Computed values

ordered Sn$_{0.125}$Si$_{0.375}$Ge$_{0.5}$ (Pm, No. 6) | MS-B86bl (remark: doubtful: it includes the strain energy of another functional's geometry) | E$_{mix}$ (ref. SnGe and SiGe, both Pmna) 42.37 meV/atom